DFT results

We ran WC on As1 Ga1 [P6₃/mmc] and found that its D(E) averaged from about 0.2 eV below to about 0.2 eV above EF is 0.428 states/eV per atom.